Computed values

| Crystal | Symmetry | System | Method | Remark | Result |
|---|---|---|---|---|---|
| baddeleyite-type hafnium oxide | - | oxygen–silicon defect pair (O_i–Si_Hf), charge -2, on the O site with 3 Hf at 2.04 to 2.14 Å, atom: Hf with 8 O at 2.04 to 2.34 Å, 1.9 Å from the defect | r2SCAN ΔSCF | such values missed their lab check, which had only other elements; the frozen core may make Hf's shifts 10 to 20% too large | core-level Hf 4f binding-energy shift (relative to the perfect crystal) -0.52 eV; initial-state part of the Hf 4f shift (relative to the perfect crystal) -0.45 eV; final-state (screening) part of the Hf 4f shift (relative to the perfect crystal) -0.07 eV |
| amorphous HfO2 film with TiN(001) top and bottom electrodes and 5.2 × 10¹⁴ cm⁻² of extra oxygen | - | Hf atom (bonded to 7 O at 2.04 to 2.27 Å; bonded to the added O; 3.2 Å into the amorphous HfO2 from the electrode's outer plane) at interstitial O (1.5 Å into the amorphous HfO2 from the electrode's outer plane) in a stack | r2SCAN ΔSCF | atoms' shifts narrowly missed their lab check; one small model of the interface; the stack has a lower, rebuilt form; includes a wider rearrangement of the stack; atoms move off their sites; the shift's zero is unsure by a few tenths of an eV; the frozen core made Hf's shifts 21% too large in test molecules | core-level Hf 4f binding-energy shift (relative to the mean line 3 to 5.5 Å from the metal in the amorphous HfO2 without the defect) -0.27 eV |
| amorphous HfO2 on amorphous SiO2 | - | Hf atom (bonded to 6 O at 1.97 to 2.73 Å; 2.1 Å from the defect's centre; 4.8 Å into the amorphous HfO2 from the interface) at an O vacancy (charge +1; spin moment 1 μB; 5.5 Å into the amorphous HfO2 from the interface) in a stack | r2SCAN ΔSCF on HSE06 geometries | atoms' shifts narrowly missed their lab check; one small model of the interface; the mean of any spin-split line; the frozen core made Hf's shifts 21% too large in test molecules | core-level Hf 4f binding-energy shift (relative to the mean line inside the amorphous HfO2 without the defect) -0.60 eV |
| orthorhombic Hf0.5Zr0.5O2(100) on amorphous SiO2 | - | Hf atom (bonded to 6 O at 2.05 to 2.10 Å; 2.2 Å from the defect's centre; 4.1 Å into the orthorhombic Hf0.5Zr0.5O2 from the interface) at an O vacancy (charge +2; 5.7 Å into the orthorhombic Hf0.5Zr0.5O2 from the interface) in a stack | HSE06 ΔSCF | atoms' shifts narrowly missed their lab check; one small model of the interface; the alloy is an ordered stand-in; atoms move off their sites; the defect has rebonded away from its first site; the frozen core made Hf's shifts 21% too large in test molecules | core-level Hf 4f binding-energy shift (relative to the same atom without the defect) 0.47 eV |
| HfZrO4 | Pc | N on O's site next to W on Hf's site, polar orthorhombic phase, Hf and Zr in alternate (001) planes, charge +1, on the O site with 2 Hf at 2.04 to 2.13 Å and 1 Zr at 2.17 Å, atom: Hf with 6 O at 2.03 to 2.24 Å and 1 N at 2.30 Å, 2.3 Å from the defect | HSE06 ΔSCF on r2SCAN geometries | such values missed their lab check, which had only other elements; the frozen core may make Hf's shifts 10 to 20% too large | core-level Hf 4f binding-energy shift (relative to the perfect crystal) 0.15 eV |